Formula	System	Theory	Remark	Result
near-interface In_Al in an a-Al2O3/a-InGa3Zn2O8 stack	2.3 Å deep in the a-Al2O3 layer measured from interface 2, bonded to 4 O	TASK	one site in one model; a metastable level in HSE06; the glass itself may hold the carrier; involves a charge at which the stack's own anions bond to each other; the same calculation in HSE06 missed its lab check	trap energy ET − EV for the +2/+1 transition, with respect to the a-InGa3Zn2O8 valence band 0.35 eV
the reaction Ta(CH3O)3(NH2)* + H* → Ta(CH3O)2(NH2)* + CH3OH* on N-terminated ε-TaN(10-11)	-	r2SCAN+rVV10//rev-vdW-DF2	this method puts whole depositions too far uphill	ΔE_rxn (species adsorbed separately) 1.64 eV